Calculated properties

AlB2-type ZrB$_2$, -1.6% biaxial strain in the (11-20) plane
functional: PBEsol
strain component in the direction normal to (11$\bar{2}$0): 0.541 %

YGa2 (P6/mmm), -0.75% biaxial strain in the (11-20) plane
functional: PBEsol
strain component in the direction normal to (11$\bar{2}$0): 0.399 %

ZnSiN$_2$ (#160), +3% biaxial strain in the (11-20) plane
functional: PBEsol
strain component in the direction normal to (11$\bar{2}$0): -1.643 %

AlB2-type TaB$_2$ (#191), -1% biaxial strain in the (11-20) plane
functional: PBEsol
strain component in the direction normal to (11$\bar{2}$0): 0.591 %